Calculated properties

tetragonal CsHI₂ (space group I4/mcm, No. 140), -1.5% uniaxial strain along [100], other dimensions held by HSE -> mean electron effective mass 0.66 m_e
monoclinic tantalum molybdenum rhenium selenide (TaMoReSe₆) (space group Cm, No. 8) by r2SCAN+D3(BJ) -> hole mass (harmonic mean over directions) 1.155 m_e
monoclinic ordered Sn₀.₄₅Ge₀.₁₅Si₀.₄ (space group C2, No. 5), +1% uniaxial strain along [001] by GGA-PBEsol -> energy relative to the unstrained cell 0.514 meV/atom, uniaxial stress, positive in tension 0.690 GPa
hexagonal NTa₂ (space group P3̄1m, No. 162) by LDA -> volume 12.8 Å³/atom